DFT results

crystal  space group  case  method  remark  result
CaAg2Te2  P-3m1  -  PBEsol  -  lowest optical phonon at the zone centre (negative if imaginary) 44.70 cm⁻¹
MgTi2Sn  P4/mmm  -  r2SCAN  -  lowest optical phonon at the zone centre (negative if imaginary) 169.8 cm⁻¹
Ag2GaBO4  I-4  +1.5% biaxial strain in the (001) plane, other dimensions held  MACE-MPA-0+D3(BJ) (machine-learned potential)  -  lowest optical phonon at the zone centre (negative if imaginary) 61.08 cm⁻¹
InGa2AlP4  I-4  -  PBEsol  -  lowest optical phonon at the zone centre (negative if imaginary) 91.36 cm⁻¹
Mo2Si  I4/mcm  +3.6% shear strain between [100] and [001]  PET-OMAD-S (machine-learned potential)  -  lowest optical phonon at the zone centre (negative if imaginary) 161.8 cm⁻¹
Si5C  P-6m2  -  r2SCAN  -  lowest optical phonon at the zone centre (negative if imaginary) 74.59 cm⁻¹
Pt5Ni  P4/mmm  -  PET-OMat-S (machine-learned potential)  -  lowest optical phonon at the zone centre (negative if imaginary) 52.68 cm⁻¹
Pd3In  Pm-3m  +1.5% biaxial strain in the (111) plane, other dimensions held  LDA  -  lowest optical phonon at the zone centre (negative if imaginary) 118.0 cm⁻¹
orthorhombic CuGeO3  -  -1.5% uniaxial strain along [010]  r2SCAN+D3(BJ)  not the ground state; doubtful  lowest optical phonon at the zone centre (negative if imaginary) 56.50 cm⁻¹
La4ZnIn  P4/mmm  -  PBEsol  -  lowest optical phonon at the zone centre (negative if imaginary) 35.58 cm⁻¹
Al3InS6  Cm  +2% biaxial strain in the (001) plane  r2SCAN  -  lowest optical phonon at the zone centre (negative if imaginary) 63.19 cm⁻¹; mean electronic relative permittivity 4.019; long-wavelength refractive index (mean over directions) 2.005
Hf2N2S  I4/mmm  -  r2SCAN  -  lowest optical phonon at the zone centre (negative if imaginary) 35.86 cm⁻¹